DFT results

rev-vdW-DF2 gives rhombohedral SnPTe3 (R-3) a density of electronic states g(E) within roughly 0.2 eV on either side of the Fermi level of 0.145 states/eV per atom.

DFT (LDA) predicts that tetragonal AlAuZn2 (P4/mmm) (in the Ag2AuAl lattice) has a density of electronic states g(E) within roughly 0.2 eV on either side of the Fermi level of 0.328 states/eV per atom.

DFT (PBEsol) predicts that tetragonal Cu2BaP2 (P4/nmm) (biaxial ε∥ = +3%, (001) plane) has a density of electronic states g(E) within roughly 0.2 eV on either side of the Fermi level of 0.411 states/eV per atom and an average of the two in-plane principal stresses (tension taken as positive) of 4.327 GPa.

r²SCAN+rVV10 gives monoclinic MoNi2Te6 (C2/m) (remark: not the ground state; doubtful: the cells may differ in a second way, such as a distortion that only some of them made, so their differences needn't come from the stated change) a density of electronic states g(E) within roughly 0.2 eV on either side of the Fermi level of 0.396 states/eV per atom and a largest local spin magnetic moment μ_spin of 2.163 Bohr magnetons.

DFT (PBEsol) predicts that hexagonal RuMn5 (P-62m) has a density of electronic states g(E) within roughly 0.2 eV on either side of the Fermi level of 1.232 states/eV per atom.

AM05 predicts that tetragonal GaAu5P (P4/mmm) has a density of electronic states g(E) within roughly 0.2 eV on either side of the Fermi level of 0.324 states/eV per atom.

SCAN predicts that rhombohedral Sc2AsSb (R-3m) (biaxial ε∥ = -0.75%, (10-10) plane) has a density of electronic states g(E) within roughly 0.2 eV on either side of the Fermi level of 0.159 states/eV per atom and a mean carrier speed at the Fermi energy of 6.792 10⁵ m/s.

DFT (PBEsol) gives monoclinic V6Ti2Zr (C2/m) (under an applied pressure of 10 GPa) a density of electronic states g(E) within roughly 0.2 eV on either side of the Fermi level of 1.521 states/eV per atom.

DFT (PBEsol) gives monoclinic Mo4Ti (C2/m) (biaxial ε∥ = +1%, (010) plane) a density of electronic states g(E) within roughly 0.2 eV on either side of the Fermi level of 0.608 states/eV per atom, a total energy per atom referenced to zero strain of 3.189 meV/atom and an average of the two in-plane principal stresses (tension taken as positive) of 3.542 GPa.

DFT (LDA) predicts that tetragonal NiRh2Lu (P4/mmm) (in the LuPt2Ni lattice) has a density of electronic states g(E) within roughly 0.2 eV on either side of the Fermi level of 1.328 states/eV per atom, a mean carrier speed at the Fermi energy of 2.899 10⁵ m/s and a largest local spin magnetic moment μ_spin of 0.000 Bohr magnetons.

DFT (r2SCAN) predicts that tetragonal Ag3Pt2 (I4/mmm) has a density of electronic states g(E) within roughly 0.2 eV on either side of the Fermi level of 0.405 states/eV per atom, a Voigt–Reuss–Hill shear modulus of 43.91 GPa, a Young's modulus E in the Hill approximation of 120.5 GPa, a single-crystal elastic constant C11 of 262.3 GPa, a single-crystal elastic constant C12 of 89.59 GPa and a single-crystal elastic constant C13 of 130.0 GPa.

r²SCAN+rVV10 gives orthorhombic Co7Ni2 (Immm) (in the Ni2Cu7 lattice) a density of electronic states g(E) within roughly 0.2 eV on either side of the Fermi level of 0.828 states/eV per atom, a spin polarization P close to the Fermi level of -68.54 % and a largest local spin magnetic moment μ_spin of 2.011 Bohr magnetons.

OFR2 gives cubic MgLi3O (Pm-3m) a density of electronic states g(E) within roughly 0.2 eV on either side of the Fermi level of 0.459 states/eV per atom.

DFT (PBEsol) predicts that tetragonal RuMn4Nb5 (P4/mmm) has a density of electronic states g(E) within roughly 0.2 eV on either side of the Fermi level of 0.521 states/eV per atom.

DFT (r2SCAN) predicts that orthorhombic AuTa3 (Cmmm) (under an applied pressure of 8 GPa) has a density of electronic states g(E) within roughly 0.2 eV on either side of the Fermi level of 0.715 states/eV per atom, a mean carrier speed at the Fermi energy of 4.364 10⁵ m/s, a Voigt–Reuss–Hill shear modulus of 67.93 GPa, a Young's modulus E in the Hill approximation of 186.0 GPa, a Poisson's ratio νH in the Hill approximation of 0.369 and a polycrystalline longitudinal sound velocity of 4.263 km/s.

DFT (r2SCAN) gives trigonal Bi3Ga3Au4 (P3m1) (biaxial ε∥ = +0.5%, (0001) plane) a density of electronic states g(E) within roughly 0.2 eV on either side of the Fermi level of 0.382 states/eV per atom, a total energy per atom referenced to zero strain of 0.368 meV/atom and an average of the two in-plane principal stresses (tension taken as positive) of 0.454 GPa.

hybrid DFT (HSE06) predicts that trigonal V3S2Te4 (P3m1) has a density of electronic states g(E) within roughly 0.2 eV on either side of the Fermi level of 0.180 states/eV per atom, a spin polarization P close to the Fermi level of -33.81 % and a largest local spin magnetic moment μ_spin of 1.422 Bohr magnetons.

DFT (r2SCAN) predicts that orthorhombic Sn2Te2Se (Cmc21) (uniaxially strained by -2.25% along [100]) has a density of electronic states g(E) within roughly 0.2 eV on either side of the Fermi level of 0.439 states/eV per atom.

vdW-DF-cx gives tetragonal Al4Cu3Co (P4/mmm) a density of electronic states g(E) within roughly 0.2 eV on either side of the Fermi level of 0.336 states/eV per atom, a spin polarization P close to the Fermi level of -10.58 % and a largest local spin magnetic moment μ_spin of 0.229 Bohr magnetons.

hybrid DFT (HSE06) gives tetragonal AlAu5 (P4/mmm) a density of electronic states g(E) within roughly 0.2 eV on either side of the Fermi level of 0.236 states/eV per atom.

DFT (r2SCAN) gives monoclinic Pb2Sr2KRb3 (Pm) a density of electronic states g(E) within roughly 0.2 eV on either side of the Fermi level of 0.508 states/eV per atom.

DFT (PBEsol) gives cubic PtRhV4 (F-43m) (biaxial ε∥ = +3.6%, (001) plane) a density of electronic states g(E) within roughly 0.2 eV on either side of the Fermi level of 0.954 states/eV per atom, a total energy per atom referenced to zero strain of 28.54 meV/atom and an average of the two in-plane principal stresses (tension taken as positive) of 9.220 GPa.

DFT (PBEsol) predicts that hexagonal Hf6Sb2As (P-62m) has a density of electronic states g(E) within roughly 0.2 eV on either side of the Fermi level of 0.828 states/eV per atom.

hybrid DFT (HSE06) predicts that tetragonal Rh5Os4 (I4/mmm) has a density of electronic states g(E) within roughly 0.2 eV on either side of the Fermi level of 0.608 states/eV per atom.

TM gives rhombohedral TiSe2 (R-3m) a density of electronic states g(E) within roughly 0.2 eV on either side of the Fermi level of 0.266 states/eV per atom.

DFT (PBEsol) gives hexagonal AuMn4C2As (P-6m2) (remark: doubtful) a density of electronic states g(E) within roughly 0.2 eV on either side of the Fermi level of 0.479 states/eV per atom.

OFR2 gives GePb3 (Pmmn) a density of electronic states g(E) within roughly 0.2 eV on either side of the Fermi level of 0.253 states/eV per atom.

DFT (r2SCAN) predicts that tetragonal Co4TiGe3 (I4/mmm) has a density of electronic states g(E) within roughly 0.2 eV on either side of the Fermi level of 0.250 states/eV per atom, a spin polarization P close to the Fermi level of 75.94 % and a largest local spin magnetic moment μ_spin of 1.054 Bohr magnetons.

rVV10 gives TiVS2Se2 (P-6m2) a density of electronic states g(E) within roughly 0.2 eV on either side of the Fermi level of 0.419 states/eV per atom, a spin polarization P close to the Fermi level of -52.24 %, a Voigt–Reuss–Hill shear modulus of 18.73 GPa, a Young's modulus E in the Hill approximation of 49.28 GPa, a single-crystal elastic constant C11 of 127.8 GPa and a single-crystal elastic constant C12 of 45.56 GPa.

DFT (r2SCAN) gives tetragonal Rh5NiCe2B2 (I4/mmm) a density of electronic states g(E) within roughly 0.2 eV on either side of the Fermi level of 1.912 states/eV per atom, a spin polarization P close to the Fermi level of 84.93 % and a largest local spin magnetic moment μ_spin of 0.407 Bohr magnetons.

DFT (LDA) gives monoclinic Al2PtTi (P21/m) a density of electronic states g(E) within roughly 0.2 eV on either side of the Fermi level of 0.552 states/eV per atom.

DFT (r2SCAN) predicts that tetragonal SnCo2Ce2GeH2 (P4mm) has a density of electronic states g(E) within roughly 0.2 eV on either side of the Fermi level of 1.206 states/eV per atom.